At the r2SCAN meta-GGA level, V4CoGaC2 (P-6m2) shows an electrons per atom (filled shells, V 3d) of 3.9, a band centre from the Fermi level (filled shells, V 3d) of -2.65 eV, an electrons per atom (filled shells, Co 3d) of 7.7, a band centre from the Fermi level (filled shells, Co 3d) of -2.30 eV, an electrons per atom (filled shells, Ga 4s) of 1.1 and a band centre from the Fermi level (filled shells, Ga 4s) of -6.65 eV. At the r²SCAN+U level, MoCu$_2$CaBa$_2$O$_8$ (P4/mmm, No. 123) shows an electrons per atom (filled shells, O 2p) of 5.1 and a band centre from the Fermi level (filled shells, O 2p) of -3.00 eV. At the r²SCAN+rVV10 level, Li2Tl3NpSe6 (C2/m) shows an electrons per atom (filled shells, Se 4p) of 4.5 and a band centre from the Fermi level (filled shells, Se 4p) of -2.07 eV. According to r2SCAN meta-GGA, BaPdGaGe2 (I-4m2) has an electrons per atom (filled shells, Ga 4p) of 2.2, a band centre from the Fermi level (filled shells, Ga 4p) of -4.26 eV, an electrons per atom (filled shells, Ge 4s) of 1.4, a band centre from the Fermi level (filled shells, Ge 4s) of -8.60 eV, an electrons per atom (filled shells, Ge 4p) of 3.0 and a band centre from the Fermi level (filled shells, Ge 4p) of -3.01 eV. According to r²SCAN+rVV10, C22H28N2NiO10 (P-1) has an electrons per atom (filled shells, N 2p) of 3.5, a band centre from the valence band top (filled shells, N 2p) of -4.82 eV, an electrons per atom (filled shells, H 1s) of 0.6, a band centre from the valence band top (filled shells, H 1s) of -6.22 eV, an electrons per atom (filled shells, Ni 3d) of 8.3 and a band centre from the valence band top (filled shells, Ni 3d) of -1.24 eV. At the r2SCAN meta-GGA level, Ta$_2$Rh$_3$Pd$_3$ intermetallic (Pmmm, No. 47) shows an electrons per atom (filled shells, Ta 5d) of 3.7, a band centre from the Fermi level (filled shells, Ta 5d) of -3.46 eV, an electrons per atom (filled shells, Rh 4d) of 8.3, a band centre from the Fermi level (filled shells, Rh 4d) of -2.84 eV, an electrons per atom (filled shells, Pd 4d) of 9.2 and a band centre from the Fermi level (filled shells, Pd 4d) of -3.68 eV. At the r2SCAN meta-GGA level, MnPdAs (Pnma) shows an electrons per atom (filled shells, As 4p) of 4.0 and a band centre from the Fermi level (filled shells, As 4p) of -4.44 eV. According to r2SCAN meta-GGA, the yttrium nickel selenide Y$_7$NiSe$_5$ (Cmcm, No. 63) has an electrons per atom (filled shells, Y 4d) of 2.1, a band centre from the Fermi level (filled shells, Y 4d) of -2.90 eV, an electrons per atom (filled shells, Ni 3d) of 8.8, a band centre from the Fermi level (filled shells, Ni 3d) of -1.80 eV, an electrons per atom (filled shells, Se 4p) of 4.6 and a band centre from the Fermi level (filled shells, Se 4p) of -5.08 eV. At the r2SCAN meta-GGA level, the lutetium scandium oxide LuScO$_3$ (Pnma, No. 62) shows an electrons per atom (filled shells, O 2p) of 5.0 and a band centre from the valence band top (filled shells, O 2p) of -1.76 eV. According to r2SCAN meta-GGA, Na$_2$Cm$_2$Ti$_3$O$_{10}$ (I4/mmm, No. 139) has an electrons per atom (filled shells, Cm 6d) of 1.1, a band centre from the valence band top (filled shells, Cm 6d) of -3.19 eV, an electrons per atom (filled shells, Cm 5f) of 7.1, a band centre from the valence band top (filled shells, Cm 5f) of -1.41 eV, an electrons per atom (filled shells, Ti 3d) of 2.0 and a band centre from the valence band top (filled shells, Ti 3d) of -3.49 eV. At the r2SCAN meta-GGA level, RbAsF$_4$ (P2$_1$, No. 4) shows an electrons per atom (filled shells, Rb 4p) of 6.0, a band centre from the valence band top (filled shells, Rb 4p) of -7.75 eV, an electrons per atom (filled shells, As 4s) of 1.5, a band centre from the valence band top (filled shells, As 4s) of -6.35 eV, an electrons per atom (filled shells, As 4p) of 1.4 and a band centre from the valence band top (filled shells, As 4p) of -3.92 eV. According to r2SCAN meta-GGA, Zr$_3$RhAu$_2$Zn$_3$ intermetallic (P$\bar{6}$2m, No. 189) has an electrons per atom (filled shells, Zr 4d) of 3.3, a band centre from the Fermi level (filled shells, Zr 4d) of -2.23 eV, an electrons per atom (filled shells, Rh 4d) of 8.5, a band centre from the Fermi level (filled shells, Rh 4d) of -2.66 eV, an electrons per atom (filled shells, Au 5d) of 9.5 and a band centre from the Fermi level (filled shells, Au 5d) of -5.54 eV. At the r²SCAN+rVV10 level, TcTl$_2$Br$_4$Cl$_2$ (C2/m, No. 12) shows an electrons per atom (filled shells, Tl 6s) of 2.0, a band centre from the valence band top (filled shells, Tl 6s) of -3.34 eV, an electrons per atom (filled shells, Tl 6p) of 0.8, an electrons per atom (filled shells, Tc 4d) of 5.2, a band centre from the valence band top (filled shells, Tc 4d) of -2.77 eV and an electrons per atom (filled shells, Br 4p) of 5.3. According to r2SCAN meta-GGA, MgV2Ga4 (I4/mmm) has an electrons per atom (filled shells, V 3d) of 4.0, a band centre from the Fermi level (filled shells, V 3d) of -1.63 eV, an electrons per atom (filled shells, Ga 4s) of 1.1, a band centre from the Fermi level (filled shells, Ga 4s) of -7.05 eV, an electrons per atom (filled shells, Ga 4p) of 2.5 and a band centre from the Fermi level (filled shells, Ga 4p) of -3.61 eV. At the r2SCAN meta-GGA level, V$_2$Rh$_9$Ir intermetallic (P4/mmm, No. 123) shows an electrons per atom (filled shells, V 3d) of 3.7, a band centre from the Fermi level (filled shells, V 3d) of -2.42 eV, an electrons per atom (filled shells, Rh 4d) of 8.2, a band centre from the Fermi level (filled shells, Rh 4d) of -3.25 eV, an electrons per atom (filled shells, Ir 5d) of 7.8 and a band centre from the Fermi level (filled shells, Ir 5d) of -3.43 eV. According to r2SCAN meta-GGA, La$_5$Fe$_3$Al$_2$ intermetallic (I2$_1$3, No. 199) has an electrons per atom (filled shells, Al 3p) of 2.2 and a band centre from the Fermi level (filled shells, Al 3p) of -1.90 eV. At the r²SCAN+rVV10 level, NpO$_8$I$_2$ (P2$_1$/c, No. 14) shows an electrons per atom (filled shells, O 2p) of 4.7 and a band centre from the valence band top (filled shells, O 2p) of -3.00 eV. At the r2SCAN meta-GGA level, Nb$_2$AuZn intermetallic (P2$_1$/m, No. 11) shows an electrons per atom (filled shells, Nb 4d) of 4.5, a band centre from the Fermi level (filled shells, Nb 4d) of -1.89 eV, an electrons per atom (filled shells, Au 5d) of 9.5, a band centre from the Fermi level (filled shells, Au 5d) of -5.16 eV, an electrons per atom (filled shells, Zn 3d) of 9.9 and a band centre from the Fermi level (filled shells, Zn 3d) of -7.47 eV. According to r2SCAN meta-GGA, Y2Rh5InSi2 (P4/mbm) has an electrons per atom (filled shells, In 5p) of 2.2, a band centre from the Fermi level (filled shells, In 5p) of -3.12 eV, an electrons per atom (filled shells, Si 3p) of 2.7 and a band centre from the Fermi level (filled shells, Si 3p) of -4.64 eV. At the r2SCAN meta-GGA level, Cu$_2$La$_2$As$_3$O (P2$_1$/m, No. 11) shows an electrons per atom (filled shells, As 4s) of 1.6, a band centre from the Fermi level (filled shells, As 4s) of -10.84 eV, an electrons per atom (filled shells, As 4p) of 3.7, a band centre from the Fermi level (filled shells, As 4p) of -2.89 eV, an electrons per atom (filled shells, O 2p) of 4.7 and a band centre from the Fermi level (filled shells, O 2p) of -3.49 eV. At the r2SCAN meta-GGA level, LaY$_3$Sc intermetallic (C2/c, No. 15) shows an electrons per atom (filled shells, Sc 3d) of 1.7 and a band centre from the Fermi level (filled shells, Sc 3d) of -0.79 eV. At the r²SCAN+U level, the nickel titanium fluoride NiTiF$_6$ (Fm$\bar{3}$m, No. 225) shows an electrons per atom (filled shells, Ni 3d) of 8.1, a band centre from the valence band top (filled shells, Ni 3d) of -1.38 eV, an electrons per atom (filled shells, Ti 3d) of 1.7, a band centre from the valence band top (filled shells, Ti 3d) of -3.87 eV, an electrons per atom (filled shells, F 2p) of 5.6 and a band centre from the valence band top (filled shells, F 2p) of -2.78 eV. According to r2SCAN meta-GGA, the cesium silver mercury fluoride Cs$_3$Ag$_2$HgF$_9$ (P$\bar{3}$m1, No. 164) has an electrons per atom (filled shells, Cs 5p) of 6.0, a band centre from the Fermi level (filled shells, Cs 5p) of -6.39 eV, an electrons per atom (filled shells, Ag 4d) of 9.4, a band centre from the Fermi level (filled shells, Ag 4d) of -2.72 eV, an electrons per atom (filled shells, Hg 5d) of 9.9 and a band centre from the Fermi level (filled shells, Hg 5d) of -5.10 eV. According to r2SCAN meta-GGA, ordered YSn$_{0.5}$Si$_{0.5}$ (P2$_1$/m, No. 11) has an electrons per atom (filled shells, Si 3p) of 3.0 and a band centre from the Fermi level (filled shells, Si 3p) of -2.68 eV. According to r2SCAN meta-GGA, the scandium palladium antimonide ScPd$_8$Sb$_2$ (C2/m, No. 12) has an electrons per atom (filled shells, Sc 3d) of 1.6, a band centre from the Fermi level (filled shells, Sc 3d) of -2.53 eV, an electrons per atom (filled shells, Pd 4d) of 9.4, a band centre from the Fermi level (filled shells, Pd 4d) of -2.84 eV, an electrons per atom (filled shells, Sb 5s) of 1.6 and a band centre from the Fermi level (filled shells, Sb 5s) of -9.95 eV. According to r2SCAN meta-GGA, AlInAu$_2$Pd$_2$Hf$_2$ (P$\bar{4}$m2, No. 115) has an electrons per atom (filled shells, Hf 5d) of 3.0, a band centre from the Fermi level (filled shells, Hf 5d) of -3.04 eV, an electrons per atom (filled shells, Pd 4d) of 9.3, a band centre from the Fermi level (filled shells, Pd 4d) of -3.52 eV, an electrons per atom (filled shells, Au 5d) of 9.5 and a band centre from the Fermi level (filled shells, Au 5d) of -5.70 eV. At the r2SCAN meta-GGA level, the lanthanum gold germanide La$_6$AuGe$_2$ (Immm, No. 71) shows an electrons per atom (filled shells, Ge 4s) of 1.3, a band centre from the Fermi level (filled shells, Ge 4s) of -8.08 eV, an electrons per atom (filled shells, Ge 4p) of 2.8 and a band centre from the Fermi level (filled shells, Ge 4p) of -2.03 eV. According to r2SCAN meta-GGA, the cobalt nickel arsenide CoNiAs (P4/nmm, No. 129) has an electrons per atom (filled shells, As 4p) of 3.8 and a band centre from the Fermi level (filled shells, As 4p) of -5.27 eV. According to r2SCAN meta-GGA, ScZnGa$_2$ intermetallic (Cmcm, No. 63) has an electrons per atom (filled shells, Sc 3d) of 2.0, a band centre from the Fermi level (filled shells, Sc 3d) of -1.92 eV, an electrons per atom (filled shells, Zn 3d) of 9.9, a band centre from the Fermi level (filled shells, Zn 3d) of -7.93 eV, an electrons per atom (filled shells, Ga 4s) of 1.2 and a band centre from the Fermi level (filled shells, Ga 4s) of -6.91 eV. According to r²SCAN+U, Fe$_2$V$_3$SbP$_6$O$_{24}$ (P1, No. 1) has an electrons per atom (filled shells, Sb 5p) of 1.1, a band centre from the valence band top (filled shells, Sb 5p) of -8.90 eV, an electrons per atom (filled shells, P 3p) of 1.0, a band centre from the valence band top (filled shells, P 3p) of -6.91 eV, an electrons per atom (filled shells, O 2p) of 5.0 and a band centre from the valence band top (filled shells, O 2p) of -4.75 eV. At the r2SCAN meta-GGA level, Fe$_{15}$Co intermetallic (Pm$\bar{3}$m, No. 221) shows an electrons per atom (filled shells, Fe 3d) of 6.8, a band centre from the Fermi level (filled shells, Fe 3d) of -2.34 eV, an electrons per atom (filled shells, Co 3d) of 7.8 and a band centre from the Fermi level (filled shells, Co 3d) of -2.49 eV. At the r2SCAN meta-GGA level, La$_2$EuPt$_3$Pb$_3$ intermetallic (Amm2, No. 38) shows an electrons per atom (filled shells, La 5d) of 2.1, a band centre from the Fermi level (filled shells, La 5d) of -2.61 eV, an electrons per atom (filled shells, La 4f) of 0.2, a band centre from the Fermi level (filled shells, La 4f) of -1.98 eV, an electrons per atom (filled shells, Eu 5d) of 1.7 and a band centre from the Fermi level (filled shells, Eu 5d) of -3.00 eV.